Calculations on the reaction MoO(acac)* → Mo(acac)* + O* on Mo(321) (acac: acetylacetonate) with rev-vdW-DF2 (remark: the barrier may be far too high, as the path may not begin at the reactant's lowest pose) yield a stretched Mo-O bond length in the TS geometry (bond breaking) of 2.63 Å, an abs(ν_imag) at the TS, rigid slab of 145 cm^-1, a transition-state net Bader charge of the adsorbate of -2.07 e and a zero-point vibrational energy correction to the forward reaction barrier of -0.06 eV.

Calculations on the transfer of one oxygen atom from adsorbed MoO(NH)(OH) to the Mo/N-terminated β-Mo₂N(001) surface to leave adsorbed Mo(NH)(OH) with rev-vdW-DF2 yield a stretched Mo-O bond length in the TS geometry (bond breaking) of 3.31 Å, an abs(ν_imag) at the TS, rigid slab of 56 cm^-1, a transition-state net Bader charge of the adsorbate of -1.42 e and a zero-point vibrational energy correction to the forward reaction barrier of -0.02 eV.

Calculations on the reaction MoO(OH)* + H* → MoO* + H2O* on Mo/Si-terminated tetragonal MoSi2(110) with rev-vdW-DF2 (remark: the saddle is only one stage's, and another may be higher; DFT didn't follow the whole path) yield a stretched Mo-O bond length in the TS geometry (bond breaking) of 2.92 Å, a length of the forming O-H bond in the transition state of 0.98 Å, an abs(ν_imag) at the TS, rigid slab of 119 cm^-1, a transition-state net Bader charge of the adsorbate of -0.46 e and a zero-point vibrational energy correction to the forward reaction barrier of 0.12 eV.